Crystal, Space group, Method, Remark, Result
SrGe2O5, P-1, LAK, doubtful: it includes the strain energy of another functional's geometry, heat of formation -2.30 eV per atom
LaScO₃ (lanthanum scandate), No. 12, MACE-MPA-0 (machine-learned potential), -, heat of formation -3.65 eV per atom
HfWTi₂Si₄, No. 6, PBEsol, -, V/N 14.9 Å^3/atom
TaNbO5, Pm, HSE06@PBE, -, calculated band-gap energy 3.60 eV